Q: What does MS1 give for Nb2ZnGa5 (space group Cmmm)?
A: The density of electronic states g(E) within roughly 0.2 eV on either side of the Fermi level is 0.258 states/eV per atom.

Task: estimate the DFT (r2SCAN) result for Ca2Mn4PbGe3 (space group Amm2).
Answer: density of electronic states g(E) within roughly 0.2 eV on either side of the Fermi level 0.430 states/eV per atom, spin polarisation in the vicinity of the Fermi level -7.05 % and maximum site-projected spin moment 3.981 μ_B

Task: estimate the DFT (PBEsol) result for Sc2IrGa (space group Fm-3m).
Answer: density of electronic states g(E) within roughly 0.2 eV on either side of the Fermi level 0.459 states/eV per atom, average electron speed at the Fermi level 4.932 10⁵ m/s, G_VRH 50.75 GPa, VRH-averaged elastic modulus E 134.8 GPa, second-order elastic constant C11 176.7 GPa and second-order elastic constant C12 107.8 GPa

Task: estimate the optB88-vdW result for Y2MoAl3 (space group R-3m).
Answer: density of electronic states g(E) within roughly 0.2 eV on either side of the Fermi level 0.779 states/eV per atom

Task: estimate the r²SCAN+SOC result for Ti2Os (space group P-3m1).
Answer: density of electronic states g(E) within roughly 0.2 eV on either side of the Fermi level 0.504 states/eV per atom, maximum site-projected spin moment 1.180 μ_B and maximum magnitude of the site-projected orbital moment 0.032 μ_B

Task: estimate the AM05 result for ScPtPd2 (space group P4/mmm) (at 10 GPa).
Answer: density of electronic states g(E) within roughly 0.2 eV on either side of the Fermi level 0.730 states/eV per atom and average electron speed at the Fermi level 3.675 10⁵ m/s

Task: estimate the hybrid DFT (HSE06) result for ScInBiO2 (space group I4mm).
Answer: density of electronic states g(E) within roughly 0.2 eV on either side of the Fermi level 0.163 states/eV per atom

Task: estimate the DFT-LDA result for Cu2In (space group C2/c) (-1.2% biaxial strain in the (010) plane).
Answer: density of electronic states g(E) within roughly 0.2 eV on either side of the Fermi level 0.281 states/eV per atom

Q: What does OFR2 give for Ta2MoPd (space group Fm-3m)?
A: The density of electronic states g(E) within roughly 0.2 eV on either side of the Fermi level is 1.043 states/eV per atom and the average electron speed at the Fermi level is 3.580 10⁵ m/s.

Task: estimate the r²SCAN+SOC result for Sc2AuIn (space group P4/mmm).
Answer: density of electronic states g(E) within roughly 0.2 eV on either side of the Fermi level 0.670 states/eV per atom

Q: What does DFT (r2SCAN) give for BaAg5 (space group F-43m)?
A: The density of electronic states g(E) within roughly 0.2 eV on either side of the Fermi level is 0.648 states/eV per atom.

Q: What does hybrid DFT (HSE06) give for VRhZn (space group P4/nmm) (-3% biaxial strain in the (001) plane, other dimensions held) (remark: doubtful: the average over energy may be far from the value at the Fermi level itself, and can even change the other way)?
A: The density of electronic states g(E) within roughly 0.2 eV on either side of the Fermi level is 0.301 states/eV per atom.

Task: estimate the LAK result for TiCoIrAl (space group Pmmm).
Answer: density of electronic states g(E) within roughly 0.2 eV on either side of the Fermi level 0.306 states/eV per atom, average electron speed at the Fermi level 4.066 10⁵ m/s, spin polarisation in the vicinity of the Fermi level 93.38 % and maximum site-projected spin moment 1.435 μ_B

Q: What does MS-B86bl give for NiAs-type SnCu (space group P6_3/mmc)?
A: The density of electronic states g(E) within roughly 0.2 eV on either side of the Fermi level is 0.324 states/eV per atom and the average electron speed at the Fermi level is 11.71 10⁵ m/s.

Task: estimate the DFT-LDA result for HfSn2Te6 (space group P-3m1) (-1% biaxial strain in the (0001) plane).
Answer: density of electronic states g(E) within roughly 0.2 eV on either side of the Fermi level 0.381 states/eV per atom

Q: What does DFT (r2SCAN) give for Mg2In (space group P-62m) (remark: doubtful)?
A: The density of electronic states g(E) within roughly 0.2 eV on either side of the Fermi level is 0.295 states/eV per atom.